First-principles data

| formula | symmetry | theory | remark | bulk modulus K [GPa] |
|---|---|---|---|---|
| C18H14N2O2S2 | P21/c | r²SCAN+D3(BJ) | - | 14 |
| BaGd2Se3 | P-3m1, no. 164 | PBEsol | not the ground state | 62 |
| C6H28N6S6Pb2 | P-1, no. 2 | PBEsol | - | 13 |
| Re5Ta4Ti | P4/mmm, no. 123 | PBEsol | - | 288 |
| Ag2F7Zn2 | C2/m, no. 12 | SevenNet-l3i5 (machine-learned potential) | doubtful: it relaxed to a cell whose proportions differ from the given one's by over 8% | 32 |
| ordered Mg0.25Hg0.75Se | R3m, no. 160 | PET-OMAD-S (machine-learned potential) | - | 48 |
| Nb6NiPt | Pm-3, no. 200 | r2SCAN | - | 204 |
| Se2Sn2Te3Zn3 | C2/m, no. 12 | PET-OMAD-S (machine-learned potential) | - | 51 |